DFT results

At the HSE06 (relaxed in HSE06) + transition-state theory with r2SCAN prefactors level, oxygen vacancy in amorphous In–Ga–Zn–O (In:Ga:Zn = 1:1:2) (simulation cell of 162 atoms, sample ID 4) (remark: a learned potential made the glass; not checked against measurements; corrected for the glass's own relaxation) shows a log D (base 10, D in cm²/s) for the +2 charge state at 100 °C of -17.9, a log D (base 10, D in cm²/s) for the +2 charge state at 200 °C of -14.6, a log D (base 10, D in cm²/s) for the +2 charge state at 300 °C of -12.4 and a log D (base 10, D in cm²/s) for the +2 charge state at 400 °C of -10.8.
According to r2SCAN + transition-state theory, interstitial H in amorphous InGaZnO4 of low density (4.75 g/cm³) (168-atom sample no. 7) (remark: a learned potential made the glass; the activation energy is too high, to judge by measurements) has a lg(D / cm² s⁻¹) at 100 °C, Fermi level at EC, with trapping at charge -1 of -18.3, a lg(D / cm² s⁻¹) at 200 °C, Fermi level at EC, with trapping at charge -1 of -14.9, a lg(D / cm² s⁻¹) at 300 °C, Fermi level at EC, with trapping at charge -1 of -12.6 and a lg(D / cm² s⁻¹) at 400 °C, Fermi level at EC, with trapping at charge -1 of -11.1.